Compound  Case  Functional  Remark  Result
2×1-reconstructed Ge(001), otherwise H-terminated  reaction C(CH3)3* → H* + CH2C(CH3)2(g) (β-hydride elimination; the group's β H atom goes to the Ge atom that bore the alkyl) at the two atoms of one dimer (Ge-C(CH3)3 and Ge-H), A = 2.56 nm² per surface cell  r2SCAN+rVV10  not checked against measurements  reaction energy to the separated products 1.38 eV
reaction HCOOH* → HCO* + OH* on Rh(111) precovered with 1.3 hfac per nm²  1.57 nm² cell, hfac: hexafluoroacetylacetonate  optB88-vdW//rev-vdW-DF2  not checked against measurements  surface reaction energy ΔE, each adsorbate in its own cell -0.05 eV
AlH(CH₃)₂(ads) → Al(CH₃)₂(ads) + H(ads) on Al-terminated Al₃Ti(110), CH₃CH(CH₃)O-precovered at 3.6 nm⁻²  in-plane cell area 1.4 nm²  r2SCAN+rVV10//rev-vdW-DF2  this method puts whole depositions too far uphill; the layer rearranges into a higher form than its reference, and a lower one may exist; an adsorbed state may be short-lived  surface reaction energy ΔE, each adsorbate in its own cell -0.94 eV
hydrogenated amorphous silicon carbide (SiC:H) with 42% H (modelled as Si40C44H60)  reaction Si-Si + CH3OH → Si-OCH3 + H-Si of one molecule with one Si-Si bond, at one 2.38 Å bond picked as typical, with the attacked Si bonded to 3 C and 1 Si, and the leaving Si to 3 C and 1 Si at angles of 97°, 109° and 115° to the bond  r2SCAN+rVV10  this method missed its lab check on reaction energies; the glass is a bond-switching model; other bonds change too  ΔEr with respect to the isolated gas molecule and the empty glass host (exothermic if < 0) 0.77 eV
hydroxylated rutile-SnO₂(110) carrying 4.7 terminal OH nm⁻² and 4.7 bridging OH nm⁻²  reaction O-H* + Ga(NMe2)3 → O-Ga(NMe2)2* + HNMe2 (first ligand exchange), A = 1.29 nm² per surface cell  RPBE//r2SCAN+rVV10  not checked against measurements; a structure isn't fully relaxed; charge probably enters the slab's conduction band, so it's sensitive to the k-mesh and method; sensitive to the slab's thickness  reaction energy from separated reactants to separated products, best site found -0.09 eV
reaction Al(C2H5)2(hfac)* → Al(C2H5)2* + hfac* on Al/Cu-terminated η2-CuAl(001) (axes b < c < a)  hfac: hexafluoroacetylacetonate  RPBE//rev-vdW-DF2  this method puts whole depositions too far uphill  surface reaction energy ΔE, each adsorbate in its own cell 0.44 eV
otherwise H-covered Si0.75Ge0.25(001)-2×1  reaction Ge2H6(g) → GeH3* + GeH3* (dissociative adsorption) at the two atoms of one dimer (bare Si and bare Si), 2.41 nm² cell  HSE06-D3(BJ)//r2SCAN+rVV10 with a ωB97M-V cluster correction  not checked against measurements; one random arrangement of the alloy; other bonds change too; the product isn't quite the equation's  product energy referenced to the separated reactants -1.41 eV
MoNBr(a) + H(a) → MoN(a) + HBr(a) step on a β-Mo₂N(001) slab with both Mo and N in the terminating layer  -  r2SCAN+rVV10//rev-vdW-DF2  this method puts whole depositions too far uphill  surface reaction energy ΔE, each adsorbate in its own cell 2.86 eV
β-Si₃N₄(101̄0) with surface group densities of 4.5 nm⁻² for NH₂ and 4.5 nm⁻² for NH  etch step (*N)3Si(NH2) + HCl(g) → (*N)3SiCl + NH3(g) (HCl replacing NH2), simulation cell of 1.32 nm²  HSE06-D3(BJ)//r2SCAN+rVV10  not checked against measurements  net energy change from isolated reactants to isolated products -0.34 eV; reaction energy from separated reactants to adsorbed products -0.77 eV; desorption energy of the gas-phase product 0.42 eV
hydroxylated anatase-phase TiO₂ (001), terminal OH site density 4.7 per nm²  reaction O-H* + Ti(NEtMe)4 → O-Ti(NEtMe)3* + HNEtMe (first ligand exchange), A = 1.28 nm² per surface cell  RPBE//r2SCAN+rVV10  not checked against measurements  E(separated products) − E(separated reactants) -0.47 eV; reaction energy from separated reactants to separated products, best site found -0.66 eV; reaction energy from separated reactants to adsorbed products, before desorption 0.63 eV; E_des of the gaseous product -1.11 eV
amorphous-phase GeSe₂  reaction Ge-Se + HBr → Ge-Br + H-Se of one molecule with one Ge-Se bond, a single typical 2.65 Å bond between the attacked Ge (bound to 3 Se) and the leaving Se (bound to 3 Ge, angles to the bond 97° and 105°)  PBE0-D3(BJ) on r2SCAN+rVV10 geometries  the same calculation in r2SCAN+rVV10 missed its lab check on reaction energies; a learned potential made the glass; the attacked bond doesn't fully break  ΔEr with respect to the isolated gas molecule and the empty glass host (exothermic if < 0) 0.66 eV
the reaction COOH* → CO2* + H* on Al/Ru-terminated RuAl(110)  -  optB88-vdW//rev-vdW-DF2  not checked against measurements  surface reaction energy ΔE, each adsorbate in its own cell -0.29 eV
the reaction CH3CHCHC(CH3)O* → CH3CCHC(CH3)O* + H* on Al-terminated Ni2Al3(10-11)  -  RPBE//rev-vdW-DF2  not checked against measurements  surface reaction energy ΔE, each adsorbate in its own cell 0.51 eV
loss of one O atom from adsorbed OCCH₂CC(O)O to the Ir(100) surface, leaving CCH₂CC(O)O* and O*  -  r2SCAN+rVV10//rev-vdW-DF2  not checked against measurements  surface reaction energy ΔE, each adsorbate in its own cell -0.18 eV
the reaction N2O* → NO* + N* on Mo(110) precovered with 2.9 (CH3)3CN per nm²  1.75 nm² cell  rev-vdW-DF2  not checked against measurements; an adsorbed state may be short-lived; it may split as it lands  surface reaction energy ΔE, each adsorbate in its own cell -2.59 eV
hydroxylated bixbyite In₂O₃(111) (3.4 bridging OH nm⁻²)  reaction O-H* + O-In(NMe2)2* → (O)2In(NMe2)* + HNMe2 (later ligand exchange; following O-H* + In(NMe2)3 → O-In(NMe2)2* + HNMe2; the grafted In is bonded to two O of the surface), A = 1.78 nm² per surface cell  ωB97M-V//r2SCAN+rVV10  not checked against measurements; other bonds change too  reaction energy to the separated products 2.26 eV; E_des of the gaseous product 2.22 eV
the reaction SiH3Cl* → SiH2Cl* + H* on Si-terminated IrSi(011) (axes b < a < c) precovered with 5.1 F per nm²  1.57 nm² cell  r2SCAN+rVV10//rev-vdW-DF2  not checked against measurements; it may split as it lands  surface reaction energy ΔE, each adsorbate in its own cell -1.52 eV
the reaction Ta(CH3)2(NH)* → Ta(CH3)2* + NH* on N-terminated ε-TaN(10-11)  -  r2SCAN+rVV10//rev-vdW-DF2  this method puts whole depositions too far uphill  surface reaction energy ΔE, each adsorbate in its own cell 0.54 eV
breakdown of SiH₃CH₂CHCH₂ already adsorbed on Co/Si-terminated CoSi₂(110) into CH₂CHCH₂* and SiH₃*  -  RPBE//rev-vdW-DF2  not checked against measurements  surface reaction energy ΔE, each adsorbate in its own cell -0.23 eV
amorphous hydrogenated silicon with 10 at.% hydrogen content (simulated as H₁₂Si₁₀₈)  reaction Si-Si + HCl → Si-Cl + H-Si of one molecule with one Si-Si bond, attack on Si with 4 Si neighbours at one 2.29 Å bond chosen for a low-lying transition state, the departing Si having 4 Si neighbours at 62°, 111° and 138° to the bond  r2SCAN+rVV10  this method missed its lab check on reaction energies; a learned potential made the glass; other bonds change too; some cells of the glass have a lower form; the attacked bond doesn't fully break  ΔEr with respect to the isolated gas molecule and the empty glass host (exothermic if < 0) -0.91 eV
surface reaction cyclo[CH₂CH₂CH₂CH₂CH₂]* → cyclo[CH₂CH₂CH₂CH₂CH]* + H* over the Si-terminated (110) plane of Mo₅Si₃  -  rev-vdW-DF2  not checked against measurements  surface reaction energy ΔE, each adsorbate in its own cell -0.23 eV
alpha-cristobalite SiO₂ (101) surface, single silanol coverage 4.9 /nm²  reaction O-InMe2* → O-In(CH2)* + CH4 (hydrogen transfer between ligands; following O-H* + InMe3 → O-InMe2* + CH4; the grafted In is bonded to one O and one OH of the surface), A = 1.63 nm² per surface cell  ωB97M-V//r2SCAN+rVV10  not checked against measurements; other bonds change too  reaction energy to the separated products -0.01 eV
Si(100)-(2×1), with one Cl on each dimer atom  etch step (*Ge)2(*SiCl)SiCl + Cl(g) → (*Ge)(*SiCl)SiCl2 + *Ge• (Cl• breaking the Si-Ge back bond, from the Si side; Ge in place of two of the site's Si neighbours), 1.18 nm² cell  RPBE//r2SCAN+rVV10  not checked against measurements; its electronic state is in doubt; without the halogen atom's spin-orbit coupling  energy of reaction, separated reactants to product -0.90 eV
amorphous-phase Na₂Si₂O₅  reaction Na-O + HF → Na-F + H-O of one molecule with one Na-O bond, lowest-lying among such bonds considered  rev-vdW-DF2 on r2SCAN+rVV10 geometries  the same calculation in r2SCAN+rVV10 missed its lab check on reaction energies; a learned potential made the glass; the search is unsure in glasses with a metal  ΔEr with respect to the isolated gas molecule and the empty glass host (exothermic if < 0) -1.89 eV